Relaxed structures from a DFT study of N on P's site next to S on P's site in GaP (F-43m)

They can include metastable forms, forms that only their symmetry keeps from distorting, and reference structures, such as a clean host or a free molecule. Many lattices were held, and may come from another functional. Learned potentials proposed many of the starting structures, and made any amorphous part.

A supercell with the defect (32 Ga, 1 N, 30 P and 1 S atoms, charge +1), relaxed in r2SCAN:
64
Lattice="0 0 10.9039 0 10.9039 0 -10.9039 0 0" pbc="T T T"
Ga -0.025 5.43 0
Ga -5.303 0.161 0.149
Ga -2.903 2.557 0.153
P -9.543 1.349 1.363
N -4.092 1.363 1.36
P -6.766 4.038 1.359
P -1.435 4.031 1.362
P -9.545 6.817 1.362
P -4.094 6.815 1.359
P -6.766 9.593 1.359
P -1.413 9.601 1.354
Ga -2.968 0.11 2.483
Ga -5.299 2.558 2.548
Ga -8.162 0.001 2.724
Ga -10.872 2.771 2.676
Ga -8.155 5.43 2.717
Ga -2.731 5.455 2.72
Ga -5.46 8.184 2.715
Ga -0.034 8.199 2.72
P -6.762 1.364 4.032
S -1.407 1.359 4.046
P -4.09 4.032 4.015
P -4.097 9.601 4.039
P -9.543 4.084 4.094
P -6.813 6.813 4.084
P -1.373 6.817 4.08
P -9.544 9.545 4.072
Ga -5.469 0.004 5.442
Ga -8.143 2.727 5.421
Ga -5.451 5.43 5.428
Ga -0.005 5.464 5.446
Ga -2.732 8.199 5.419
Ga -2.777 2.771 5.483
Ga -8.181 8.176 5.455
Ga -10.861 10.864 5.493
P -4.09 1.349 6.813
P -9.529 1.382 6.826
P -6.813 4.089 6.811
P -1.358 4.084 6.812
P -9.544 6.814 6.813
P -4.09 6.817 6.811
P -6.813 9.543 6.814
P -1.379 9.545 6.812
Ga -2.727 0.001 8.193
Ga -5.457 2.734 8.18
Ga -0.032 2.727 8.211
Ga -2.735 5.429 8.2
Ga -8.182 5.456 8.175
Ga -5.455 8.201 8.198
Ga 0.001 8.174 8.177
Ga -8.149 10.899 8.207
P -9.546 4.089 9.542
P -6.815 6.817 9.541
P -1.372 6.812 9.545
P -9.541 9.542 9.542
P -6.767 1.368 9.589
P -1.42 1.364 9.593
P -4.093 4.037 9.59
P -4.093 9.593 9.589
Ga -0.009 0.003 10.887
Ga -8.176 2.734 10.899
Ga -5.46 5.448 10.896
Ga -8.157 8.201 10.901
Ga -2.738 8.185 10.896

A supercell with the defect (32 Ga, 1 N, 30 P and 1 S atoms, charge +1), relaxed in HSE06:
64
Lattice="0 0 10.9039 0 10.9039 0 -10.9039 0 0" pbc="T T T"
Ga -0.024 5.43 0.001
Ga -5.3 0.164 0.151
Ga -2.907 2.553 0.157
P -9.544 1.35 1.363
N -4.093 1.359 1.358
P -6.764 4.037 1.36
P -1.437 4.03 1.361
P -9.545 6.817 1.362
P -4.093 6.816 1.359
P -6.766 9.594 1.358
P -1.413 9.602 1.356
Ga -2.972 0.11 2.48
Ga -5.295 2.553 2.545
Ga -8.163 0.001 2.724
Ga -10.874 2.771 2.677
Ga -8.155 5.429 2.717
Ga -2.731 5.455 2.721
Ga -5.459 8.184 2.716
Ga -0.032 8.198 2.721
P -6.762 1.365 4.03
S -1.41 1.36 4.042
P -4.091 4.031 4.014
P -4.096 9.602 4.039
P -9.544 4.084 4.093
P -6.813 6.814 4.084
P -1.372 6.817 4.081
P -9.545 9.547 4.072
Ga -5.468 0.003 5.443
Ga -8.143 2.726 5.421
Ga -5.451 5.43 5.428
Ga -0.004 5.463 5.448
Ga -2.731 8.198 5.42
Ga -2.775 2.771 5.482
Ga -8.18 8.177 5.455
Ga -10.866 10.866 5.49
P -4.089 1.35 6.812
P -9.532 1.382 6.824
P -6.813 4.089 6.81
P -1.358 4.084 6.812
P -9.543 6.815 6.813
P -4.09 6.816 6.811
P -6.813 9.543 6.814
P -1.38 9.547 6.811
Ga -2.727 0.001 8.193
Ga -5.456 2.733 8.181
Ga -0.031 2.726 8.213
Ga -2.735 5.428 8.2
Ga -8.18 5.456 8.176
Ga -10.903 8.175 8.177
Ga -5.454 8.201 8.199
Ga -8.15 10.899 8.206
P -9.545 4.089 9.543
P -6.814 6.818 9.541
P -1.371 6.813 9.544
P -9.542 9.543 9.542
P -6.767 1.367 9.589
P -1.421 1.365 9.594
P -4.092 4.036 9.591
P -4.094 9.595 9.59
Ga -0.009 0.003 10.888
Ga -8.175 2.734 10.9
Ga -5.458 5.447 10.898
Ga -8.157 8.201 10.902
Ga -2.737 8.185 10.897

A supercell with the defect (32 Ga, 1 N, 30 P and 1 S atoms, charge +1), relaxed in PBEsol:
64
Lattice="0 0 10.9039 0 10.9039 0 -10.9039 0 0" pbc="T T T"
Ga -0.024 5.43 0.001
Ga -5.299 0.166 0.153
Ga -2.907 2.554 0.156
P -9.542 1.348 1.363
N -4.093 1.364 1.359
P -6.765 4.038 1.361
P -1.439 4.032 1.36
P -9.544 6.817 1.362
P -4.094 6.816 1.359
P -6.765 9.595 1.358
P -1.412 9.601 1.354
Ga -2.971 0.111 2.48
Ga -5.296 2.554 2.545
Ga -8.162 0.001 2.725
Ga -10.876 2.769 2.677
Ga -8.157 5.429 2.719
Ga -2.731 5.456 2.72
Ga -5.46 8.184 2.715
Ga -0.033 8.198 2.721
P -6.761 1.365 4.031
S -1.408 1.358 4.044
P -4.092 4.032 4.013
P -4.098 9.601 4.039
P -9.544 4.084 4.095
P -6.813 6.814 4.084
P -1.371 6.816 4.08
P -9.544 9.545 4.072
Ga -5.468 0.004 5.443
Ga -8.144 2.727 5.421
Ga -5.451 5.43 5.428
Ga -0.004 5.464 5.447
Ga -2.731 8.198 5.419
Ga -2.775 2.77 5.479
Ga -8.181 8.177 5.455
Ga -10.866 10.867 5.49
P -4.089 1.348 6.813
P -9.529 1.382 6.826
P -6.813 4.089 6.811
P -1.355 4.082 6.811
P -9.543 6.814 6.813
P -4.09 6.817 6.812
P -6.813 9.542 6.814
P -1.38 9.545 6.812
Ga -2.727 0.001 8.193
Ga -5.456 2.733 8.18
Ga -0.03 2.726 8.213
Ga -2.733 5.427 8.198
Ga -8.181 5.456 8.175
Ga -10.903 8.175 8.176
Ga -5.454 8.202 8.199
Ga -8.15 10.897 8.206
P -9.545 4.089 9.543
P -6.815 6.817 9.541
P -1.372 6.813 9.544
P -9.542 9.542 9.543
P -6.767 1.367 9.589
P -1.421 1.365 9.595
P -4.092 4.037 9.59
P -4.094 9.595 9.59
Ga -0.009 0.004 10.887
Ga -8.176 2.734 10.9
Ga -5.459 5.447 10.897
Ga -8.157 8.202 10.901
Ga -2.738 8.185 10.896

A supercell with the defect (32 Ga, 1 N, 30 P and 1 S atoms, charge +1), relaxed in RPBE:
64
Lattice="0 0 10.9039 0 10.9039 0 -10.9039 0 0" pbc="T T T"
Ga -0.025 5.43 0.002
Ga -5.306 0.159 0.146
Ga -2.902 2.559 0.151
P -9.541 1.348 1.363
N -4.093 1.363 1.359
P -6.766 4.039 1.363
P -1.438 4.034 1.358
P -9.544 6.816 1.362
P -4.094 6.816 1.359
P -6.767 9.593 1.357
P -1.41 9.599 1.356
Ga -2.966 0.105 2.486
Ga -5.301 2.56 2.55
Ga -8.162 0.001 2.726
Ga -10.874 2.771 2.675
Ga -8.157 5.43 2.718
Ga -2.731 5.457 2.72
Ga -5.46 8.184 2.716
Ga -0.033 8.197 2.719
P -6.763 1.368 4.033
S -1.407 1.355 4.044
P -4.094 4.034 4.014
P -4.096 9.6 4.041
P -9.544 4.084 4.095
P -6.813 6.814 4.084
P -1.371 6.817 4.081
P -9.544 9.545 4.071
Ga -5.469 0.004 5.444
Ga -8.145 2.726 5.421
Ga -5.45 5.43 5.428
Ga -0.004 5.464 5.447
Ga -2.733 8.197 5.419
Ga -2.777 2.771 5.481
Ga -8.181 8.177 5.454
Ga -10.865 10.867 5.491
P -4.089 1.348 6.814
P -9.53 1.383 6.826
P -6.813 4.089 6.811
P -1.355 4.083 6.811
P -9.543 6.814 6.813
P -4.089 6.816 6.811
P -6.813 9.542 6.814
P -1.381 9.545 6.812
Ga -2.727 0.001 8.193
Ga -5.456 2.734 8.18
Ga -0.03 2.725 8.212
Ga -2.734 5.428 8.198
Ga -8.181 5.456 8.175
Ga -5.453 8.201 8.198
Ga 0 8.176 8.176
Ga -8.15 10.9 8.206
P -9.545 4.089 9.543
P -6.815 6.817 9.541
P -1.371 6.813 9.543
P -9.542 9.542 9.542
P -6.768 1.366 9.588
P -1.419 1.367 9.594
P -4.089 4.038 9.589
P -4.096 9.593 9.589
Ga -0.008 0.004 10.887
Ga -8.176 2.734 10.9
Ga -5.459 5.448 10.897
Ga -8.158 8.201 10.903
Ga -2.737 8.185 10.896
